First-principles data

With revPBE+D3(BJ), we obtain for AlGa$_3$N$_2$As$_2$ (Fmm2) an energy of mixing ΔE$_{mix}$ (reference states: Ga$_2$NAs and Al$_2$NAs, both in space group P$\bar{4}$m2) of -3.106 meV/atom.
Calculations on AlGaNAs (Pmm2) with WC (remark: doubtful: it includes the strain energy of another functional's geometry) yield an energy of mixing ΔE$_{mix}$ (reference states: Ga$_2$NAs and Al$_2$NAs, both in space group P$\bar{4}$m2) of -5.914 meV/atom.